Computed values

ScPd2Cu (P4/mmm, No. 123) / BEEF-vdW / resistivity times mean free path, ρλ (in the basal plane) 37.62 10⁻¹⁶ Ω m² / resistivity times mean free path, ρλ (along c) 19.30 10⁻¹⁶ Ω m²
Cd3Zn3SeTe5 (P3m1) / PET-MAD-S 1.6 (machine-learned potential) (remark: without LO-TO splitting) / highest zone-center phonon 217 cm-1